Calculated properties

harmonic transition-state theory on r2SCAN+rVV10//rev-vdW-DF2 gives MoO(OH)* → Mo(OH)* + O* on the Mo/N-terminated β-Mo2N(001) surface (remark: the same calculation in rev-vdW-DF2 missed its lab check on barriers) a log10(k_f/s⁻¹) at 200 °C of -7.1, a log10(k_f/s⁻¹) at 300 °C of -3.4, a log10(k_f/s⁻¹) at 400 °C of -0.8 and a lg(k_rev/s⁻¹) at 300 °C, site-normalised, unit coverages of 8.4.
harmonic transition-state theory on RPBE//rev-vdW-DF2 predicts that the reaction CHOH* → CH* + OH* on Ru(10-11) has a log10(k_f/s⁻¹) at 200 °C of 9.3, a log10(k_f/s⁻¹) at 300 °C of 10.0, a log10(k_f/s⁻¹) at 400 °C of 10.4 and a lg(k_rev/s⁻¹) at 300 °C, site-normalised, unit coverages of -4.5.